Compound & Symmetry & Case & Functional & Surface energy [J/m2] \\
\hline
ordered In₀.₅GaAl₀.₅O₃ (100) & P2₁/m & - & r²SCAN & 0.63 \\
ordered AcSe₀.₅S₀.₅ (101̄4) & R3̄m & - & r²SCAN & 0.59 \\
LaAcCoAlO₆ (114) & P4₂/mmc & nonmagnetic calculation & r²SCAN & 2.09 \\
ZnTiV₂O₈ (001) & C2/m & - & r²SCAN & 0.77 \\